{"compound": "tetragonal BaCaW2O8", "space_group": "No. 82", "method": "r2SCAN", "remark": "doubtful", "CBM effective mass [m₀]": 2.10}
{"compound": "trigonal CaMg2Sb2", "space_group": "No. 164", "system": "+2% (0001) biaxial strain", "method": "PBEsol", "CBM effective mass [m₀]": 0.29}
{"compound": "triclinic AgGaP2Se5S", "space_group": "No. 1", "method": "r2SCAN+D3(BJ)", "CBM effective mass [m₀]": 0.24}
{"compound": "monoclinic Ga2AlAs2P", "space_group": "No. 8", "method": "optPBE-vdW", "CBM effective mass [m₀]": 0.07}
{"compound": "rhombohedral Na2InRhCl6", "space_group": "No. 146", "method": "r2SCAN", "CBM effective mass [m₀]": 0.81}
{"compound": "monoclinic C2I4S2", "space_group": "No. 14", "method": "LDA", "CBM effective mass [m₀]": 0.55}
{"compound": "triclinic NaCuHgSnSSe3", "space_group": "No. 1", "method": "HISS+SOC", "CBM effective mass [m₀]": 0.15}
{"compound": "monoclinic Mg3Zn3SSe2Te3", "space_group": "No. 6", "method": "r2SCAN", "CBM effective mass [m₀]": 0.18}
{"compound": "monoclinic Cs2RbInF4", "space_group": "No. 10", "method": "PBEsol", "CBM effective mass [m₀]": 0.60}
{"compound": "orthorhombic Rb3K3Hg3Te2Se", "space_group": "No. 44", "method": "PBEsol+D3", "remark": "doubtful", "CBM effective mass [m₀]": 0.41}
{"compound": "CdThBr6", "space_group": "C2/m", "method": "LDA (VWN)", "CBM effective mass [m₀]": 0.49}
{"compound": "PbZn3SSe3", "space_group": "Cm", "method": "LDA", "CBM effective mass [m₀]": 0.28}
{"compound": "Tl2Ga3P3S3", "space_group": "Pm", "method": "PBEsol+D3", "CBM effective mass [m₀]": 0.10}
{"compound": "Lu2TeSeH2", "space_group": "P-6m2", "system": "1 + 1 superlattice", "method": "LDA", "CBM effective mass [m₀]": 0.22}
{"compound": "Ba3SrHf2Se8", "space_group": "C2", "method": "r2SCAN", "CBM effective mass [m₀]": 2.12}
{"compound": "Al3NPAs", "space_group": "Imm2", "method": "r2SCAN-L", "CBM effective mass [m₀]": 0.21}